Computed values

PBE predicts that FeNi2TeO6 (R3) (+2% biaxial strain in the (0001) plane) (remark: not the ground state; doubtful) has a magnetic moment of 0.81 μB per atom.
PBE gives cubic lanthanum manganese iron oxide La2MnFeO6 (Fm-3m) (remark: doubtful) a magnetic moment of 0.10 μB per atom.
revPBE predicts that tetragonal chromium iron boride CrFeB2 (I41md) ([110] axis strained uniaxially by +2%) has a magnetic moment of 0.52 μB per atom.
PBEsol predicts that tetragonal LaMnPS (P4/nmm) (at a pressure of 8 GPa) has a magnetic moment of 0.42 μB per atom.
PBEsol predicts that TiBiFe2O6 (R3) (-2.25% uniaxial strain along [0001], other dimensions held) (remark: not the ground state) has a magnetic moment of 0.90 μB per atom.
PBE predicts that YV6Sn6 (P6/mmm) has a magnetic moment of 0.00 μB per atom.
PBE predicts that PbTi2ZrO6 (R32) has a magnetic moment of 0.19 μB per atom.
WC predicts that trigonal Co-Cu compound Co5Cu (P-3m1) (+0.8% (0001) biaxial strain) has a magnetic moment of 1.36 μB per atom.
Experimentally, Fe2CoGa (Fm-3m) has a saturation moment per atom of 1.27 μB (L2_1). PBE predicts that cubic Fe-Co-Ga compound Fe2CoGa (Fm-3m) has a magnetic moment of 1.42 μB per atom.
PBEsol gives trigonal gadolinium yttrium oxide GdYO3 (P3m1) a magnetic moment of 1.40 μB per atom.
LDA (VWN) predicts that CuCoNi2 (F-43m) has a magnetic moment of 0.64 μB per atom.
PBE gives tetragonal potassium lanthanum ruthenium oxide KLaRu2O6 (P4/mmm) ([100]–[001] shear strain: +2.25%) (remark: doubtful) a magnetic moment of 0.10 μB per atom.